Calculated properties

Task: estimate the vdW-DF-cx result for monoclinic ordered Sn0.5Ge0.5O2 (P2_1/c, #14).
Answer: calculated Eg 0.5 eV